First-principles data

crystal	symmetry	method	result
LiFeHP2O7	P-1	r2SCAN+U	dNN(H–O) 1.02 Å; dNN(P–O) 1.50 Å; dNN(Li–O) 1.96 Å; dNN(Fe–O) 2.00 Å
Pd2AuZn3	P4/mmm	DFT-r2SCAN	dNN(Pd–Zn) 2.63 Å; dNN(Au–Zn) 2.75 Å
YCo3	Pmmn	DFT-r2SCAN	NN Co–Co separation 2.33 Å; dNN(Y–Co) 2.83 Å
SrCaRh	Pmma	DFT-r2SCAN	NN Rh–Rh separation 2.70 Å; dNN(Ca–Rh) 3.00 Å; dNN(Sr–Rh) 3.11 Å
Y4Zn3Al	Pmmm	DFT-r2SCAN	dNN(Y–Zn) 3.07 Å; dNN(Y–Al) 3.10 Å
CsNiH3	P63/mmc	DFT-r2SCAN	dNN(Ni–H) 1.68 Å; dNN(Cs–H) 3.15 Å
CsCm(SeO4)2	P-3	DFT-r2SCAN	dNN(Se–O) 1.62 Å; minimum Cm–O interatomic distance 2.33 Å; dNN(Cs–O) 3.30 Å
FeRu6Ga5	Cmmm	DFT-r2SCAN	dNN(Ru–Ga) 2.57 Å; dNN(Fe–Ru) 2.58 Å